{"compound": "stillwellite-type CaBPO5", "method": "diffusion Monte Carlo on cohesion (with LDA's fixed nodes)", "cohesive energy by diffusion Monte Carlo [eV per atom]": 6.05}
{"compound": "cubic K2SiF6", "space_group": "Fm-3m, #225", "method": "diffusion Monte Carlo on cohesion (with LDA's fixed nodes)", "cohesive energy by diffusion Monte Carlo [eV per atom]": 4.73}
{"compound": "CaCl2", "space_group": "Pbcn", "method": "diffusion Monte Carlo on cohesion (with LDA's fixed nodes)", "cohesive energy by diffusion Monte Carlo [eV per atom]": 4.25, "expt.": "CaCl2 (Pnnm): cohesive energy 1217.4 kJ/mol (298.15 K, enthalpy of atomisation at 298 K)"}
{"compound": "B-type Y2O3", "method": "diffusion Monte Carlo on cohesion (with LDA's fixed nodes)", "cohesive energy by diffusion Monte Carlo [eV per atom]": 7.29, "expt.": "Y2O3 (cubic, Ia-3): cohesive energy 7.2726 eV per atom (0 K)"}